First-principles data

- rhodium monoarsenide(011) surface [Pnma, #62]: DFT (PBEsol) work function 4.84 eV
- Ba8La15O32Rh [R-3m, #166]: HSE06 hybrid DFT net magnetic moment μ 0.00 Bohr magnetons per atom
- B6HfO18Sr6Zn [R-3, #148]: r2SCAN meta-GGA mass density 4.78 g/cc, formation energy ΔE_cp relative to the most competing phases 18 meV/atom, crystal binding energy relative to isolated atoms 6.34 eV per atom
- FeNd3O6 [Cmc2_1, #36]: r2SCAN+U (remark: 4f moments left out) net magnetic moment μ 0.50 Bohr magnetons per atom
- BaPd2Zn2 [Fddd, #70]: r2SCAN+rVV10 volume 21.6 Å³ per atom
- thorium titanate [C2/m, #12]: r2SCAN+U rigidity modulus 70 GPa, Young's modulus E 183 GPa
- Rb4Te4Zr [P4_2/nmc, #137]: HSE06 hybrid DFT computed minimum vertical gap between the valence and conduction bands 3.06 eV, computed band gap in the presence of spin-orbit coupling 2.93 eV
- LaCu3Fe4O12 [Im-3]: r2SCAN meta-GGA computed energy band gap 0.00 eV